DFT results

the neutral aqueous hydrolysis of Si(SiH₃)₃-H (a molecular model of silicon) at the Si–H bond (2 further explicit waters, in pure water, direct path with no adduct) was studied in r2SCAN-D4/SMD//B3LYP-D4 (remark: this method missed its lab check), where its overall free-energy barrier ΔG‡ (25 °C, largest climb from the reactants or any earlier minimum) equals 131.6 kJ/mol and its log₁₀(k_TST/s⁻¹) per bond (pure H₂O, 25 °C) equals -10.3. Within PBE0-D3(BJ)/SMD//B3LYP-D4, aqueous-phase scission of the silicon–oxygen bond in Si(OSiH₃)(OH)F-OSiH₃ (a molecular model for SiO₂) by the H₂PO₄⁻ ion (3 further explicit waters, etchant at 1 mol/L, associative path) (remark: this method missed its lab check) is found to have an overall free-energy barrier ΔG‡ (25 °C, largest climb from the reactants or any earlier minimum) of 37.2 kJ/mol and a log10 of the Eyring rate constant per bond (s⁻¹) at 25 °C and 1 M etchant of 6.3. Within ωB97M-V/C-PCM//B3LYP-D4, the aqueous cleavage of the Si-O bond of Si(OSiH3)2(CH3)-OSiH3 (a cluster model of a low-k organosilicate) by acid hydrolysis with H3O⁺ (3 further explicit waters, etchant at 1 mol/L, an alternative to the lowest path found, associative path) (remark: this method missed its lab check; probably too high, as the hydronium must stay beside the bond) is found to have an overall free-energy barrier ΔG‡ (25 °C, largest climb from the reactants or any earlier minimum) of 102.0 kJ/mol. Within ωB97M-V/C-PCM//B3LYP-D4, the aqueous oxidation of the Si-H bond of Si-H at a corner of a ten-atom cage cut from silicon and capped with H, as on a (111) face (a cluster model of silicon) by H2O2 with HF (3 further explicit waters, etchant at 1 mol/L, its parts already together, one-step oxidation) (remark: this method missed its lab check) is found to have an overall free-energy barrier ΔG‡ (25 °C, largest climb from the reactants or any earlier minimum) of 150.2 kJ/mol and a common logarithm of the transition-state theory (TST) rate per bond per second with 1 molar pre-associated etchant at 25 °C of -13.5. Within ωB97M-V/SMD//B3LYP-D4, the aqueous oxidation of the Ge-Ge bond of Ge(OGeH3)(GeH3)2-GeH3 (a cluster model of germanium under its native oxide) by H2O2 (3 further explicit waters, etchant at 1 mol/L, one-step oxidation) (remark: this method missed its lab check; ωB97M-V's barriers for Ge and SiGe are far above those from measured etch rates) is found to have an overall free-energy barrier ΔG‡ (25 °C, largest climb from the reactants or any earlier minimum) of 148.4 kJ/mol, a log10 of the Eyring rate constant per bond (s⁻¹) at 25 °C and 1 M etchant of -13.2 and an Eyring log(k2/M⁻¹ s⁻¹) per bond at 25 °C and infinite dilution of -13.2. Within ωB97M-V/SMD//B3LYP-D4, the aqueous cleavage of the Si-C bond of Si(OH)2F-CH2SiH3 (a cluster model of SiC or SiCO) by water (helped by NH3) (3 further explicit waters, etchant at 1 mol/L, associative path) (remark: this method missed its lab check) is found to have an overall free-energy barrier ΔG‡ (25 °C, largest climb from the reactants or any earlier minimum) of 127.7 kJ/mol, a log10 of the Eyring rate constant per bond (s⁻¹) at 25 °C and 1 M etchant of -9.6 and an Eyring log(k2/M⁻¹ s⁻¹) per bond at 25 °C and infinite dilution of -9.6. Within r2SCAN-D4/SMD//B3LYP-D4, Si-Ge bond breaking by HF(aq) plus H₃O⁺(aq) in SiGe modeled as a SiH₃-GeH₃ cluster (3 further explicit waters, etchant at 1 mol/L, its parts already together, direct path with no adduct) (remark: this method missed its lab check; ωB97M-V's barriers for Ge and SiGe are far above those from measured etch rates) is found to have an overall free-energy barrier ΔG‡ (25 °C, largest climb from the reactants or any earlier minimum) of 118.2 kJ/mol and a common logarithm of the transition-state theory (TST) rate per bond per second with 1 molar pre-associated etchant at 25 °C of -7.9. aqueous-phase scission of the tin–oxygen bond in Sn(OH)₃-OSn(OH)₃ (a molecular model for SnO₂) by the HF₂⁻ ion (4 further explicit waters, etchant at 1 mol/L, an alternative to the lowest path found, a path on which the metal first binds the new group) was studied in ωB97M-V/SMD//B3LYP-D4 (remark: this method missed its lab check; the metal has fewer neighbors than in many solids, so may react far more easily than its film; the metal may hold too few waters; ωB97M-V's barriers on metals are below measured ones; forms with a further bridge, which can be much lower, were left out), where its overall free-energy barrier ΔG‡ (25 °C, largest climb from the reactants or any earlier minimum) equals 56.5 kJ/mol. Within PBE0-D3(BJ)/SMD//B3LYP-D4, aqueous-phase scission of the silicon–oxygen bond in SiF₃-OSiH₃ (a molecular model for SiO₂) by the OH⁻ ion (2 further explicit waters, etchant at 1 mol/L, an alternative to the lowest path found, associative path) (remark: this method missed its lab check; rough, as a constrained structure stands in for a saddle) is found to have an overall free-energy barrier ΔG‡ (25 °C, largest climb from the reactants or any earlier minimum) of 69.9 kJ/mol. aqueous-phase Si–N bond breaking by H₃PO₄ in silicon nitride modeled by the Si(OH)₃-NHSi(NH₂)₃ cluster (3 further explicit waters, etchant at 1 mol/L, an alternative to the lowest path found, associative path) was studied in ωB97M-V/C-PCM//B3LYP-D4 (remark: this method missed its lab check; ωB97M-V's Si-N barriers are far below those from measured etch rates), where its overall free-energy barrier ΔG‡ (25 °C, largest climb from the reactants or any earlier minimum) equals 67.8 kJ/mol. Within r2SCAN-D4/SMD//B3LYP-D4, the aqueous cleavage of the Si-Si bond of SiH(SiH3)2-SiH3 (a cluster model of silicon) by OH⁻ (3 further explicit waters, etchant at 1 mol/L, associative path) (remark: this method missed its lab check) is found to have an overall free-energy barrier ΔG‡ (25 °C, largest climb from the reactants or any earlier minimum) of 58.8 kJ/mol and a log10 of the Eyring rate constant per bond (s⁻¹) at 25 °C and 1 M etchant of 2.5. the aqueous cleavage of the Si-O bond of SiF3-OSi(OSiH3)3 (a cluster model of SiO2) by water (helped by H3PO4) (3 further explicit waters, etchant at 1 mol/L, an alternative to the lowest path found, associative path) was studied in r2SCAN-D4/SMD//B3LYP-D4 (remark: this method missed its lab check; rough, as a constrained structure stands in for a saddle), where its overall free-energy barrier ΔG‡ (25 °C, largest climb from the reactants or any earlier minimum) equals 43.8 kJ/mol. Within ωB97M-V/SMD//B3LYP-D4, H₃PO₄ attack on a Ge(OH)₃-OSiH₃ cluster representing oxidized SiGe with Ge–O bond rupture in aqueous medium (6 further explicit waters, etchant at 1 mol/L, an alternative to the lowest path found, associative path) (remark: this method missed its lab check) is found to have an overall free-energy barrier ΔG‡ (25 °C, largest climb from the reactants or any earlier minimum) of 54.0 kJ/mol. Within r2SCAN-D4/SMD//B3LYP-D4, Ge–Ge scission by HF in aqueous media (germanium modeled as the Ge(GeH₃)(OH)F–GeH₃ cluster) (3 further explicit waters, etchant at 1 mol/L, an alternative to the lowest path found, associative path) (remark: this method missed its lab check; ωB97M-V's barriers for Ge and SiGe are far above those from measured etch rates) is found to have an overall free-energy barrier ΔG‡ (25 °C, largest climb from the reactants or any earlier minimum) of 133.9 kJ/mol. H₃O⁺-mediated Cd–Te bond hydrolysis in Cd(OH)(H₂O)₂–TeH (CdTe cluster model) in aqueous solution (3 further explicit waters, etchant at 1 mol/L, hydrolysis) was studied in LC-ωPBE-D3(BJ)/SMD//B3LYP-D4 (remark: this method missed its lab check; the metal has fewer neighbors than in many solids, so may react far more easily than its film; the metal may hold too few waters; ωB97M-V's barriers on metals are below measured ones), where its overall free-energy barrier ΔG‡ (25 °C, largest climb from the reactants or any earlier minimum) equals 49.3 kJ/mol and its log10 of the Eyring rate constant per bond (s⁻¹) at 25 °C and 1 M etchant equals 4.2. the aqueous cleavage of the Si-Si bond of SiF3-Si(SiH3)2GeH3 (a cluster model of SiGe) by HF (3 further explicit waters, etchant at 1 mol/L, associative path) was studied in ωB97M-V/C-PCM//B3LYP-D4 (remark: this method missed its lab check; B3LYP-D4 and ωB97M-V disagree, so the saddle may be misplaced), where its overall free-energy barrier ΔG‡ (25 °C, largest climb from the reactants or any earlier minimum) equals 112.9 kJ/mol and its log10 of the Eyring rate constant per bond (s⁻¹) at 25 °C and 1 M etchant equals -7.0.